* dimagnesium silicate (Mg$_{2}$SiO$_{4}$) (Cmc2$_{1}$), $\mathrm{Ru_{Si}}$ defect, 1 of 6 replaced: r2SCAN (remark: doubtful: two programs disagree under PBEsol) max. atomic spin moment m$_{s}$ 1.212 μ_B
* Fe$_{2}$Co$_{3}$Ni$_{4}$ (C2/m), $\mathrm{Mn_{Ni}}$ defect (next to 5 Co, 2 Fe and 5 Ni), 1 of 16 replaced: HSE06 (remark: doubtful: it includes the strain energy of another functional's geometry) substitution energy 0.15 eV
* silver aluminum diselenide (AgAlSe$_{2}$) (P3m1), (11$\bar{2}$0) surface, 7.4-Å-thick slab: HSE06 average nearest-neighbor distance ⟨d$_{NN}$⟩ 2.455 angstrom, film thickness (nucleus to nucleus) 7.621 angstrom, shortest nearest-neighbor distance 2.426 angstrom
* V8MoW3Ni4 (I4/mmm): PET-OMat-S (machine-learned potential) (remark: doubtful: the cell and its end members may not have kept one structure) E$_{mix}$ (ref. V$_{2}$MoNi and V$_{2}$WNi, both P4/mmm) 0.226 meV/atom
* scheelite LuLF: WC electron band mass 0.55 m₀
* RhPtPd6 (P4/mmm), neutral Pd vacancy (next to 8 Pd and 4 Pt), 32-atom cell: TM D(E) averaged from about 0.4 eV below to about 0.4 eV above E$_{F}$ 1.662 states/eV per atom
* Rb2K2Mg4BiSb3 (I4mm): PBEsol G$_{H}$ 13.91 GPa, VRH-averaged elastic modulus E 34.53 GPa, maximum phonon frequency at Γ (simulation cell) 261.6 cm-1, E$_{mix}$ (ref. RbKMg$_{2}$Bi$_{2}$ and RbKMg$_{2}$Sb$_{2}$, both P4mm) 0.691 meV/atom, polycrystalline Poisson's ratio ν (Hill average) 0.241, longitudinal wave speed c$_{L}$ in a polycrystal 3.240 km/s
* calcium pyroselenite (CaSe$_{2}$O$_{5}$) (C2/c), $\mathrm{V_{O}}$[0] defect (site 3 of 3), supercell of 32 atoms: HSE06 computed max. energy gap near E$_{F}$ 3.305 eV, computed gap between the highest occupied and lowest unoccupied levels 3.305 eV
* Rb$_{2}$ZnAsH (P2$_{1}$/m), $\mathrm{V_{H}}$[0] defect, supercell of 30 atoms: r2SCAN total magnetic moment per cell 1 μ_B, max. atomic spin moment m$_{s}$ 0.083 μ_B
* K$_{2}$Mg$_{2}$AsSb (P4mm): r2SCAN G$_{H}$ 17.93 GPa, VRH-averaged elastic modulus E 44.08 GPa, elastic stiffness c11 65.20 GPa, elastic stiffness c12 7.64 GPa, elastic stiffness c13 15.06 GPa, elastic stiffness c33 40.99 GPa
* TiNbZn$_{2}$ (P4/mmm), $\mathrm{V_{Nb}}$[0] defect, supercell of 32 atoms: HSEsol D(E) averaged from about 0.4 eV below to about 0.4 eV above E$_{F}$ 0.512 states/eV per atom
* MgCd4S5 (I-4m2): mBEEF electron band mass 0.22 m₀
* A15 triniobium aluminide (Pm$\bar{3}$n), $\mathrm{Mg_{Nb}}$ defect, 1 of 24 replaced: r2SCAN a-axis length 5.192 angstrom, average distance from the impurity site to the 14 nearest atoms 3.062 angstrom, relative change in volume per atom 0.513 %
* Co3Pd3Ni (R3m), (11-20) surface, 6.5 Å film: EAM (force field) surface energy γ 1.87 J m⁻²
* SrAuP (P$\bar{6}$m2): PBEsol (remark: without LO-TO splitting) highest optical phonon frequency at Γ 238 cm-1
* Cd$_{6}$S$_{2}$Se$_{3}$Te (P3m1), $\mathrm{Se_{i}}$[0] defect, supercell of 48 atoms: MS-PBEl computed max. energy gap near E$_{F}$ 0.232 eV, computed gap between the highest occupied and lowest unoccupied levels 0.232 eV